First-principles data

A thin film exposing the (110) face of CoTi$_2$Se$_4$ (thickness ≈ 10 Å, S substituted for the outermost Se) was studied in DFT-PBEsol, where its mean distance to the nearest neighbour equals 2.362 Å, its height between the outermost atoms equals 9.008 Å and its distance from a replaced site to the nearest atom of the rest of the film equals 2.244 Å.

Within DFT (r2SCAN), Fe10B4GaGe in I422 is found to have a density of 7.510 g/cm³, a mean distance to the nearest neighbour of 2.121 Å, a lattice constant a of 5.604 Å, a lattice constant c of 10.48 Å, a mean distance from Ga to its 10 nearest neighbours of 2.459 Å and a mean distance from Ge to its 10 nearest neighbours of 2.454 Å.

The (101) surface of Fe2PtAl3 in P4/mmm (11.0 Å film) was studied in SOGGA (remark: doubtful: it includes the strain energy of another functional's geometry), where its surface energy equals 2.55 J/m2.

Within HISS, Ru-site Hf in B2 VRu in #221 (25% Hf doping) is found to have a density of states within about 0.4 eV of the Fermi level of 0.534 states/eV per atom.

A (10-10) film of Rb2AgRhCl6 (about 12 Å thick (on the ordered crystal's own axes), with K for the outermost Rb) was studied in DFT (r2SCAN), where its electron affinity equals 3.59 eV.

a FeCoNi$_3$(001) slab in #63 (3.5 Å thick layer) was studied in DFT (r2SCAN), where its work function equals 4.67 eV.

A neutral Sb vacancy (6-fold site) in Ba$_2$HgSb$_2$ in #36 (30 atoms/cell) was studied in hybrid DFT (HSE06) (remark: doubtful: the k-mesh, or the interpolation on it, may be too coarse), where its computed widest gap near the Fermi level equals 0.484 eV.

YTiO$_3$ in #161 was studied in MACE-MPA-0 (machine-learned potential), where its transverse speed of sound in a polycrystal equals 3.137 km/s and its elastic Debye temperature equals 457.1 K.